Simulation summary

Formula	Space group	Theory	net magnetic moment μ [μB/atom]
Ce4U2O11	C2	r2SCAN+U	0.4